First-principles data

Formula & Symmetry & Case & expt. & Functional & Result \\
\hline
rhombohedral PbZrO3 & R3m & - & - & r2SCAN+rVV10 & net magnetic moment μ 0.00 μ_B/atom \\
CoReTb & P3m1, no. 156 & - & - & r2SCAN meta-GGA & volumetric mass density 13.05 g cm⁻³; formation energy ΔE$_{cp}$ relative to the most competing phases 67 meV atom⁻¹; DOS(E$_{F}$) 0.74 per eV per atom \\
TlIn2I3 & P-3m1 & (20-21) surface & - & r2SCAN+rVV10 & surface energy γ 0.24 J m⁻² \\
AuCdCuSiTe$_{4}$ & Pc, no. 7 & - & - & HSE06+D3 & computed smallest direct gap 1.29 eV; formation energy ΔE$_{cp}$ relative to the most competing phases 29 meV atom⁻¹ \\
Ru$_{7}$Hf$_{4}$As$_{6}$ & Im$\bar{3}$m, no. 229 & - & - & r2SCAN meta-GGA & computed band gap 0.00 eV \\
kesterite-type CZGeS & - & - & Cu2ZnGeS4 (orthorhombic, Pmn21): density 4.35 g/cm³ & r2SCAN meta-GGA & volumetric mass density 4.41 g cm⁻³; formation energy ΔE$_{cp}$ relative to the most competing phases -6 meV atom⁻¹; cohesive energy (E$_{coh}$) 3.69 eV/atom \\
Re$_{3}$CN & R3m, no. 160 & - & - & r2SCAN meta-GGA & shear modulus G 242 GPa; elastic modulus (E) 607 GPa \\
ZnLuLiP$_{2}$ & P3m1, no. 156 & - & - & HSE06 hybrid DFT & computed band gap 1.14 eV \\
CaSrBr$_{2}$F$_{2}$ & P4mm, no. 99 & - & - & r2SCAN+rVV10 & volumetric mass density 4.41 g cm⁻³; formation energy ΔE$_{cp}$ relative to the most competing phases 17 meV atom⁻¹; cohesive energy (E$_{coh}$) 4.83 eV/atom \\
GaInN$_{2}$ & Pmc2$_{1}$, no. 26 & - & - & r2SCAN+rVV10 & volume 13.2 Å³/atom \\
ZnCu$_{2}$GeTeS$_{3}$ & Cm, no. 8 & - & - & r2SCAN meta-GGA & BTE-calculated LTC along the a axis at room temperature using r2SCAN 7.29 W/mK; κ$_{lat}$,b (300 K, BTE, r2SCAN) 5.82 W/mK; r2SCAN BTE lattice thermal conductivity along c at room temperature 6.60 W/mK; mean free path above which phonons carry half of the heat at room temperature (Boltzmann transport, r²SCAN) 132.4 nm; average lattice thermal conductivity κ$_{L}$ at room temperature without isotope scattering (Boltzmann transport equation, r2SCAN) 6.58 W/mK; 4-phonon to total scattering rate ratio for heat-carrying modes (phonon BTE, r2SCAN, 300 K) 13.0 % \\
CuScTe2 & P3m1 & temperature: 300, mass of: Cu, mass: 107.9 & - & Boltzmann equation in r2SCAN, with Cu's mass set to 107.9 & average lattice thermal conductivity at room temperature (BTE, r2SCAN) with the atomic mass of one element changed 2.84 W/mK; lattice thermal conductivity along the most conductive direction at room temperature (BTE, r2SCAN, atomic mass of one element changed) 3.05 W/mK; lattice thermal conductivity along the least conductive direction at room temperature (BTE, r2SCAN, one element's atomic mass modified) 2.43 W/mK; ratio of maximum to minimum directional lattice thermal conductivity at room temperature from the Boltzmann transport equation with r2SCAN and an altered atomic mass for one element 1.26; κ$_{lat}$ (avg., isotopically pure, 300 K, r2SCAN-BTE, mass of one element modified) 2.86 W/mK; average phonon linewidth-to-frequency ratio at room temperature from the r2SCAN Boltzmann transport equation with the mass of one element modified 3.66 % \\
ZrC$_{2}$N$_{4}$ & Pbcn, no. 60 & - & - & r2SCAN+rVV10 & heat of formation -0.60 eV/atom \\
Sr$_{4}$BaO$_{5}$ & C2/m, no. 12 & - & - & r2SCAN meta-GGA & shear modulus G 53 GPa; elastic modulus (E) 132 GPa \\
breithauptite (nickel monoantimonide) & P6$_{3}$/mmc, no. 194 & - & - & r2SCAN meta-GGA & shear modulus G 59 GPa; elastic modulus (E) 153 GPa \\
Rb$_{2}$ErSeO$_{3}$F$_{3}$ & R3m, no. 160 & - & - & r2SCAN+rVV10 & shear modulus G 30 GPa; elastic modulus (E) 74 GPa \\
GaAlGeSiAs2 & P63mc & - & - & HSE06 with spin-orbit coupling where it matters, at 300 K & m*$_{DOS}$,e (HSE06) 2.17 m_e \\
Sn$_{4}$Ag$_{3}$SiP$_{6}$ & I$\bar{4}$2m, no. 121 & temperature: 900, bands: hse06, carriers: electrons, doping: 19 & - & AMSET without the carriers' screening of phonons (r2SCAN's bands fitted to HSE06's, with spin-orbit coupling) & μ$_{e}$ (AMSET, 900 K) 78 cm² V⁻¹ s⁻¹; electron mobility μ$_{e}$ at 900 K along the second-highest-mobility axis (AMSET) 75 cm² V⁻¹ s⁻¹; ratio of POP to total scattering rate for electrons in the pristine crystal at T = 900 K 95 %; electron POP scattering rate at 900 K (undoped crystal) 53.9 per ps; electron mobility at n = 10¹⁹ cm⁻³ and 900 K (AMSET) 67 cm² V⁻¹ s⁻¹; electron conductivity σ$_{n}$ at 900 K (10¹⁹ electrons/cm³, AMSET) 111 S/cm \\
BeCa$_{2}$N$_{2}$ & I4/mmm, no. 139 & - & - & r2SCAN meta-GGA & volumetric mass density 2.70 g cm⁻³; formation energy ΔE$_{cp}$ relative to the most competing phases -38 meV atom⁻¹; cohesive energy (E$_{coh}$) 4.66 eV/atom \\
Mo$_{3}$NaN$_{4}$ & R3m, no. 160 & - & - & DFT (PBEsol) & K$_{0}$ 236 GPa \\
Sn$_{4}$Sb & C2/m, no. 12 & - & - & r2SCAN meta-GGA & heat of formation 0.11 eV/atom \\
Mg2AsI6Br & P-3 & (0001) surface & - & r2SCAN meta-GGA & surface energy γ 0.02 J m⁻² \\
In4Se2S & Pnnm & - & - & r2SCAN+rVV10 & volume 27.0 Å³/atom \\
Ba$_{2}$SbI & R$\bar{3}$m, no. 166 & (10$\bar{1}$7) surface & - & r2SCAN+rVV10 & surface energy γ 0.40 J m⁻² \\